DFT results

r2SCAN gives orthorhombic Ac₃S₄ in Cmmm, no. 65 a bulk modulus B of 49 GPa.